At the HSE03 level, cubic Al4 P1 Sb3 [P$\bar{4}$3m] shows a calculated band gap of 1.29 eV.
According to HSE06@PBE, trigonal S2 Se6 Sn3 Zr1 [P3m1] has a calculated band gap of 1.20 eV.
At the DFT-PBE level, a freestanding sheet of In2 S1 Se1 (+2.4% uniaxial strain along a shortest lattice vector) shows a calculated band gap of 1.41 eV.
At the DFT-PBE level, trigonal Al3 As2 Ga3 P1 Sb3 [P31m] (P31m order with 33% unlike pairs) shows a calculated band gap of 0.15 eV.